rhombohedral aluminum trifluoride by HSE06 → calculated Eg 10.7 eV [measured: band gap 11.0 eV (approximate value)]
orthorhombic Cu2SrGeS4 in I222 by r²SCAN → calculated smallest direct band-gap energy Eg,dir 0.55 eV